Ra₃Sn₂O₇ [I4/mmm] | HSE06 | calculated band gap 3.0 eV
Mg₁₆Sn₈Ge₈P₃₁N [P1] | r²SCANh | calculated band gap 2.0 eV
HgZn3Se4 [P-43m] | LDA | calculated band gap 0.6 eV
Ba₂ZnN₂ [I4/mmm] | HSE06 | calculated band gap 1.3 eV
Cu32N [Pm-3m], no spin | r2SCAN | calculated band gap 0.0 eV
Gd2SeBr2 [R-3m] | HSE06 | calculated band gap 0.0 eV
Zn₂ScSbO₆ [R3] | HSE06 | calculated band gap 4.6 eV
V₆₄AgAl₃₁C₃₂ [P-6m2] | r2SCAN | calculated band gap 0.0 eV
SrZn4O5 [P3m1] | HSE06 | calculated band gap 1.6 eV
marokite (CaMn₂O₄) | HSE06 | calculated band gap 3.9 eV
KNb₃O₈ (potassium triniobate) [P2₁/m] | DD-r²SCANH with spin-orbit coupling | calculated band gap 6.2 eV; vs measured: KNb3O8 (Cmcm): optical gap = 3.06 eV (solid-state synthesis, photocatalyst powder)
ZnSc2S4 [Fd-3m] | r2SCAN | calculated band gap 0.9 eV; vs measured: band gap = 2.1 eV (spinel)
KBaRhH6 [F-43m] | HSE06 | calculated band gap 4.3 eV
Ca4GeN4 [P21/c] | HSE06 | calculated band gap 2.5 eV
AuI₃ (auric iodide) [P2₁/c] | r²SCAN+rVV10 | calculated band gap 0.5 eV
AlAsO₃ (aluminium arsenite) [Pnma] | HSE06 | calculated band gap 4.9 eV
MgSn7Nb8O28 [C2] | HSE06 | calculated band gap 3.5 eV
Ba₂CaMgAl₂F₁₄ [C2/c] | HSE06 | calculated band gap 9.8 eV
KVMoO₆ [Pnma] | HSE06 | calculated band gap 4.4 eV
Cs₃ZnBr₅ [I4/mcm] | HSE06 | calculated band gap 5.1 eV
Sr₁₆Ge₁₅SiO₄₈ [Fm-3m] | r²SCANh | calculated band gap 2.1 eV
CaZn₂F₆ [P-31m] | HSE06 | calculated band gap 7.2 eV
VIn₁₅Sb₈P₈ [C2] | HSE06 | calculated band gap 1.2 eV
Na₁₅Ba₁₂WAs₁₆ [P1] | HSE06 | calculated band gap 0.5 eV